Simulation summary

## CH$_3$CCHC(CH$_2$)O adsorbed on the Al-terminated NiAl(100) surface
rev-vdW-DF2 results
minimum bond length from adsorbed-species carbon to surface aluminum: 2.04 Å
minimum bond length from adsorbed-species oxygen to surface aluminum: 1.91 Å
r$_{max}$(C–C), adsorbate-internal bonds: 1.54 Å
r(C–O) within the adsorbate: 1.35 Å